DFT results

Al4 N5 Zr1 in #160 by GGA-PBEsol -> average linear CTE at 300 K from full quasi-harmonic PBEsol calculations 5.0 ppm/°C, PBEsol thermal expansion mode cancellation ratio −α_neg/α_pos at 300 K 1 %
Bi3 Sr4 in #220 by GGA-PBEsol -> average linear CTE at 300 K from full quasi-harmonic PBEsol calculations 21.2 ppm/°C, PBEsol thermal expansion mode cancellation ratio −α_neg/α_pos at 300 K 0.0 %
CuSe in F-43m by GGA-PBEsol -> average linear CTE at 300 K from full quasi-harmonic PBEsol calculations 5.0 ppm/°C, PBEsol thermal expansion mode cancellation ratio −α_neg/α_pos at 300 K 56 %
AlB2-type scandium diboride by PBEsol, fully quasi-harmonic -> average linear CTE at 300 K from full quasi-harmonic PBEsol calculations 6.0 ppm/°C; vs measured: linear thermal expansion coefficient 7.1 10⁻⁶/K (293 to 873 K, average over directions)
Cu4PS in P4/mmm by GGA-PBEsol -> average linear CTE at 300 K from full quasi-harmonic PBEsol calculations 22.7 ppm/°C, PBEsol thermal expansion mode cancellation ratio −α_neg/α_pos at 300 K 0.0 %
DyMgCu4 in F-43m by GGA-PBEsol -> average linear CTE at 300 K from full quasi-harmonic PBEsol calculations 15.9 ppm/°C, PBEsol thermal expansion mode cancellation ratio −α_neg/α_pos at 300 K 0.0 %, mismatch of mean αL(300 K) with 21 × 10⁻⁶ K⁻¹ (DFT-PBEsol) 6.3 ppm/°C
CaRu2P2 in I4/mmm by GGA-PBEsol -> average linear CTE at 300 K from full quasi-harmonic PBEsol calculations 12.6 ppm/°C, PBEsol thermal expansion mode cancellation ratio −α_neg/α_pos at 300 K 0.0 %
Th3Sb4 in I-43d by GGA-PBEsol -> average linear CTE at 300 K from full quasi-harmonic PBEsol calculations 9.3 ppm/°C, PBEsol thermal expansion mode cancellation ratio −α_neg/α_pos at 300 K 0.0 %
As2 Zr3 in #62 by GGA-PBEsol -> average linear CTE at 300 K from full quasi-harmonic PBEsol calculations 7.8 ppm/°C, PBEsol thermal expansion mode cancellation ratio −α_neg/α_pos at 300 K 0.0 %
Ga7 Pd3 in #229 by GGA-PBEsol -> average linear CTE at 300 K from full quasi-harmonic PBEsol calculations 13.1 ppm/°C, PBEsol thermal expansion mode cancellation ratio −α_neg/α_pos at 300 K 5 %
B2 C2 La1 in #140 by PBEsol, fully quasi-harmonic -> average linear CTE at 300 K from full quasi-harmonic PBEsol calculations 5.2 ppm/°C
Cu6P2S in P-3m1 by GGA-PBEsol -> average linear CTE at 300 K from full quasi-harmonic PBEsol calculations 24.3 ppm/°C, PBEsol thermal expansion mode cancellation ratio −α_neg/α_pos at 300 K 0.0 %
NbIrSn in F-43m by PBEsol, fully quasi-harmonic -> average linear CTE at 300 K from full quasi-harmonic PBEsol calculations 6.1 ppm/°C
Hg1 In1 Sb1 Te1 in #25 by GGA-PBEsol -> average linear CTE at 300 K from full quasi-harmonic PBEsol calculations 6.8 ppm/°C, PBEsol thermal expansion mode cancellation ratio −α_neg/α_pos at 300 K 38 %
Hg1 N1 Ni3 in #221 by PBEsol, fully quasi-harmonic -> average linear CTE at 300 K from full quasi-harmonic PBEsol calculations 11.7 ppm/°C
CrB-type tantalum monoboride by PBEsol, fully quasi-harmonic -> average linear CTE at 300 K from full quasi-harmonic PBEsol calculations 4.9 ppm/°C
Hg5 Mg3 Zr1 in #107 by GGA-PBEsol -> average linear CTE at 300 K from full quasi-harmonic PBEsol calculations 26.5 ppm/°C, PBEsol thermal expansion mode cancellation ratio −α_neg/α_pos at 300 K 0.0 %
B2 C2 Sc1 in #26 by GGA-PBEsol -> average linear CTE at 300 K from full quasi-harmonic PBEsol calculations 4.8 ppm/°C, PBEsol thermal expansion mode cancellation ratio −α_neg/α_pos at 300 K 0.0 %
praseodymium hexaboride (PrB6) in #221 by PBEsol, fully quasi-harmonic -> average linear CTE at 300 K from full quasi-harmonic PBEsol calculations 6.8 ppm/°C; vs measured: linear thermal expansion coefficient 7.5 10⁻⁶/K (293 to 1073 K)
In1 Mg2 Pd2 in #127 by PBEsol, fully quasi-harmonic -> average linear CTE at 300 K from full quasi-harmonic PBEsol calculations 21.0 ppm/°C
Cu4HfS4 in P-43m by GGA-PBEsol -> average linear CTE at 300 K from full quasi-harmonic PBEsol calculations 14.8 ppm/°C, PBEsol thermal expansion mode cancellation ratio −α_neg/α_pos at 300 K 4 %
Ag5 Yb1 in #186 by GGA-PBEsol -> average linear CTE at 300 K from full quasi-harmonic PBEsol calculations 22.0 ppm/°C, PBEsol thermal expansion mode cancellation ratio −α_neg/α_pos at 300 K 1 %, bulk modulus at 0 K times the square of the mean linear thermal expansion coefficient at 300 K (PBEsol) 31.3 J/(m³ K²)
Th2Pd3Ge4 in Cmcm by GGA-PBEsol -> average linear CTE at 300 K from full quasi-harmonic PBEsol calculations 13.4 ppm/°C, PBEsol thermal expansion mode cancellation ratio −α_neg/α_pos at 300 K 0.0 %
Ho1 La1 Zn2 in #225 by PBEsol, fully quasi-harmonic -> average linear CTE at 300 K from full quasi-harmonic PBEsol calculations 13.1 ppm/°C
C1 N1 Zr2 in #166 by PBEsol, fully quasi-harmonic -> average linear CTE at 300 K from full quasi-harmonic PBEsol calculations 6.2 ppm/°C
Lu2SnC MAX phase by GGA-PBEsol -> average linear CTE at 300 K from full quasi-harmonic PBEsol calculations 11.0 ppm/°C, PBEsol thermal expansion mode cancellation ratio −α_neg/α_pos at 300 K 0.0 %
Hf2BN in R3m by PBEsol, fully quasi-harmonic -> average linear CTE at 300 K from full quasi-harmonic PBEsol calculations 6.1 ppm/°C
Ca3 Cu1 Mg3 Tl2 in #189 by GGA-PBEsol -> average linear CTE at 300 K from full quasi-harmonic PBEsol calculations 22.1 ppm/°C, PBEsol thermal expansion mode cancellation ratio −α_neg/α_pos at 300 K 2 %, adiabatic temperature rise per unit pressure at 300 K (PBEsol) 11.0 K/GPa
Be1 Er2 Pd6 in #225 by GGA-PBEsol -> average linear CTE at 300 K from full quasi-harmonic PBEsol calculations 12.0 ppm/°C, PBEsol thermal expansion mode cancellation ratio −α_neg/α_pos at 300 K 0.0 %
C1 Nb2 Si3 Ti3 in #193 by GGA-PBEsol -> average linear CTE at 300 K from full quasi-harmonic PBEsol calculations 7.1 ppm/°C, PBEsol thermal expansion mode cancellation ratio −α_neg/α_pos at 300 K 0.0 %
Ag3 Tl7 in #186 by GGA-PBEsol -> average linear CTE at 300 K from full quasi-harmonic PBEsol calculations 47.7 ppm/°C, PBEsol thermal expansion mode cancellation ratio −α_neg/α_pos at 300 K 0.0 %, adiabatic temperature rise per unit pressure at 300 K (PBEsol) 16.8 K/GPa
B2 Sn1 Zr2 in #187 by GGA-PBEsol -> average linear CTE at 300 K from full quasi-harmonic PBEsol calculations 7.0 ppm/°C, PBEsol thermal expansion mode cancellation ratio −α_neg/α_pos at 300 K 0.0 %